DFT results

RPBE on r²SCAN geometries gives Rh migration by the vacancy mechanism in RuAl (space group Pm-3m) (on Al's site, paired with a vacancy of Al) (remark: not checked against measurements; a lower, disordered structure isn't counted; the vacancy wasn't relaxed in its final electronic state; in the lowest pair an atom of Ru has filled the Al vacancy and left its own site empty) an E$_b$(solute–vacancy), with E$_b$ > 0 for attraction of 0.75 eV.
RPBE on r²SCAN geometries gives Zn migration by the vacancy mechanism in MoP (space group P-6m2) (on Mo's site, paired with a vacancy of Mo) (remark: not checked against measurements; a structure wasn't relaxed in its final electronic state) an E$_b$(solute–vacancy), with E$_b$ > 0 for attraction of 0.24 eV.
RPBE on r²SCAN geometries gives Ag migration by the vacancy mechanism in Mo2C (space group Pbcn) (on Mo's site, paired with a vacancy of Mo, axes a < c < b) (remark: not checked against measurements) an E$_b$(solute–vacancy), with E$_b$ > 0 for attraction of 0.47 eV.
RPBE on r²SCAN geometries predicts that Ir migration by the vacancy mechanism in AuAl2 (space group Fm-3m) (on Al's site, paired with a vacancy of Al) (remark: not checked against measurements) has an E$_b$(solute–vacancy), with E$_b$ > 0 for attraction of 1.36 eV.
PBEsol on r²SCAN geometries predicts that vacancy-assisted palladium migration in NbN (space group P$\bar{6}$m2) (Nb-site substitutional–vacancy pair, vacancy also on the Nb site) (remark: not checked against measurements) has an E$_b$(solute–vacancy), with E$_b$ > 0 for attraction of 0.14 eV.
DFT-r2SCAN predicts that Cu migration by the vacancy mechanism in RhSi (space group Pnma) (on Rh's site, paired with a vacancy of Rh, axes b < a < c) (remark: not checked against measurements) has an E$_b$(solute–vacancy), with E$_b$ > 0 for attraction of 0.40 eV.
optB86b-vdW on r²SCAN geometries gives vacancy-assisted scandium migration in TaN (space group P$\bar{6}$m2) (Ta-site substitutional–vacancy pair, vacancy also on the Ta site) (remark: not checked against measurements) an E$_b$(solute–vacancy), with E$_b$ > 0 for attraction of 0.52 eV.
DFT-r2SCAN gives Ni migration by the vacancy mechanism in ZrSi2 (space group Cmcm) (on Si's site, paired with a vacancy of Si, axes c < a < b) (remark: not checked against measurements) an E$_b$(solute–vacancy), with E$_b$ > 0 for attraction of -0.24 eV.
PBEsol on r²SCAN geometries gives vacancy-assisted osmium migration in HfC (space group Fm$\bar{3}$m) (C-site substitutional–vacancy pair, vacancy also on the C site) (remark: not checked against measurements) an E$_b$(solute–vacancy), with E$_b$ > 0 for attraction of 0.63 eV.
optB86b-vdW on r²SCAN geometries predicts that vacancy-assisted rhodium migration in Ta$_2$C (space group P$\bar{3}$m1) (Ta-site substitutional–vacancy pair, vacancy also on the Ta site) (remark: not checked against measurements) has an E$_b$(solute–vacancy), with E$_b$ > 0 for attraction of 0.57 eV.
DFT-r2SCAN predicts that vacancy-assisted yttrium migration in ZrB$_2$ (space group P6/mmm) (Zr-site substitutional–vacancy pair, vacancy also on the Zr site) (remark: not checked against measurements; may not be converged with the cell's size) has an E$_b$(solute–vacancy), with E$_b$ > 0 for attraction of -0.17 eV.
PBEsol on r²SCAN geometries predicts that In migration by the vacancy mechanism in NbB2 (space group P6/mmm) (on Nb's site, paired with a vacancy of Nb) (remark: not checked against measurements) has an E$_b$(solute–vacancy), with E$_b$ > 0 for attraction of 0.18 eV.
PBEsol on r²SCAN geometries predicts that vacancy-assisted iron migration in Ti$_2$CN (space group I4$_1$/amd) (ordered compound, not a random alloy, X_Ti–V_Ti pair (X = migrating atom)) (remark: not checked against measurements) has an E$_b$(solute–vacancy), with E$_b$ > 0 for attraction of 0.18 eV.
optB86b-vdW on r²SCAN geometries gives vacancy-assisted manganese migration in NbAl$_3$ (space group I4/mmm) (Al-site substitutional–vacancy pair, vacancy also on the Al site) (remark: not checked against measurements) an E$_b$(solute–vacancy), with E$_b$ > 0 for attraction of -0.08 eV.
RPBE on r²SCAN geometries predicts that vacancy-assisted iridium migration in OsAl (space group Pm$\bar{3}$m) (Os-site substitutional–vacancy pair, vacancy also on the Os site) (remark: not checked against measurements) has an E$_b$(solute–vacancy), with E$_b$ > 0 for attraction of 0.09 eV.
optB86b-vdW on r²SCAN geometries predicts that vacancy-assisted hafnium migration in Ni$_2$Al$_3$ (space group P$\bar{3}$m1) (starting from Hf_Ni + V_Ni, lowest-energy pair with Hf moved to the Al site) (remark: not checked against measurements; may not be converged with the cell's size; the host rearranges differently round the pair and the lone vacancy) has an E$_b$(solute–vacancy), with E$_b$ > 0 for attraction of 1.58 eV.
RPBE on r²SCAN geometries predicts that vacancy-assisted calcium migration in NiAl (space group Pm$\bar{3}$m) (Al-site substitutional–vacancy pair, vacancy also on the Al site) (remark: not checked against measurements; in the lowest pair an atom of Ni has filled the Al vacancy and left its own site empty) has an E$_b$(solute–vacancy), with E$_b$ > 0 for attraction of 0.67 eV.
PBEsol on r²SCAN geometries predicts that Zn migration by the vacancy mechanism in RhAl (space group Pm-3m) (on Al's site, paired with a vacancy of Al) (remark: not checked against measurements) has an E$_b$(solute–vacancy), with E$_b$ > 0 for attraction of -0.08 eV.
optB86b-vdW on r²SCAN geometries gives vacancy-assisted scandium migration in Ti$_2$AlN (space group P6$_3$/mmc) (Al-site substitutional–vacancy pair, vacancy also on the Al site) (remark: not checked against measurements) an E$_b$(solute–vacancy), with E$_b$ > 0 for attraction of -0.01 eV.
optB86b-vdW on r²SCAN geometries predicts that Ca migration by the vacancy mechanism in Ti2N (space group P42/mnm) (on Ti's site, paired with a vacancy of Ti) (remark: not checked against measurements) has an E$_b$(solute–vacancy), with E$_b$ > 0 for attraction of 0.34 eV.
RPBE on r²SCAN geometries predicts that vacancy-assisted silver migration in IrO$_2$ (space group P4$_2$/mnm) (Ir-site substitutional–vacancy pair, vacancy also on the Ir site) (remark: not checked against measurements; a structure wasn't relaxed in its final electronic state) has an E$_b$(solute–vacancy), with E$_b$ > 0 for attraction of 0.08 eV.
PBEsol on r²SCAN geometries predicts that vacancy-assisted iron migration in NbSi$_2$ (space group P6$_2$22) (Nb-site substitutional–vacancy pair, vacancy also on the Nb site) (remark: not checked against measurements) has an E$_b$(solute–vacancy), with E$_b$ > 0 for attraction of 0.31 eV.
optB86b-vdW on r²SCAN geometries gives vacancy-assisted rhodium migration in CoSi$_2$ (space group Fm$\bar{3}$m) (Co-site substitutional–vacancy pair, vacancy also on the Co site) (remark: not checked against measurements) an E$_b$(solute–vacancy), with E$_b$ > 0 for attraction of 0.00 eV.
PBEsol on r²SCAN geometries predicts that K migration by the vacancy mechanism in Ta2N (space group P-31m) (on Ta's site, paired with a vacancy of Ta) (remark: not checked against measurements) has an E$_b$(solute–vacancy), with E$_b$ > 0 for attraction of 1.49 eV.
DFT-r2SCAN gives Re migration by the vacancy mechanism in Ti3SiC2 (space group P63/mmc) (on Si's site, paired with a vacancy of Si) (remark: not checked against measurements) an E$_b$(solute–vacancy), with E$_b$ > 0 for attraction of -0.01 eV.